Calculated properties

crystal & symmetry & system & theory & remark & result \\
\hline
monoclinic HfO$_2$ & - & S-F pair (S$_\text{O}$–F$_\text{i}$), charge state -1, at the O site coordinated by 3 Hf at 2.04–2.14 Å & DFT-r2SCAN & such values missed their lab check & O 1s XPS binding energy shift from the pristine host (initial-state approximation, one atom 2.4 Å away from the defect center) -0.39 eV; initial-state E$_B$(defective) − E$_B$(pristine) for O 1s, averaged over 2 atoms 2.7 Å from the defect center -0.10 eV; O 1s XPS binding energy shift from the pristine host (initial-state approximation, one atom 3.0 Å away from the defect center) -0.49 eV; O 1s XPS binding energy shift from the pristine host (initial-state approximation, one atom 3.1 Å away from the defect center) -0.42 eV; initial-state O 1s BE shift vs. pristine bulk (one atom at 3.2 Å from the defect center, lower-valued of 2 distinct environments there) -0.39 eV; O 1s BE shift vs. defect-free bulk in the initial-state approximation (single atom 3.2 Å from the defect centre, higher-valued of 2 environments at this distance) -0.33 eV \\
alpha-quartz SiO$_2$ & P3$_2$21, #154 & N-vacancy pair (NO–VO), charge state -1 & DFT-r2SCAN & such values missed their lab check & O 1s XPS binding energy shift from the pristine host (initial-state approximation, one atom 2.2 Å away from the defect center) -1.31 eV; O 1s XPS binding energy shift from the pristine host (initial-state approximation, one atom 2.3 Å away from the defect center) -1.37 eV; O 1s XPS binding energy shift from the pristine host (initial-state approximation, one atom 3.1 Å away from the defect center) -0.98 eV; O 1s BE shift vs. the defect-free crystal in the initial-state approximation (single atom 3.3 Å from the defect centre, 3rd highest in value of 3 environments at this distance) -1.35 eV; initial-state O 1s core-level binding energy shift relative to the pristine crystal for an atom 3.3 Å from the defect center (2nd highest value among 3 inequivalent site types at that distance) -0.86 eV; initial-state O 1s BE shift vs. pristine bulk (one atom at 3.3 Å from the defect center, highest-valued of 3 distinct environments there) -0.72 eV \\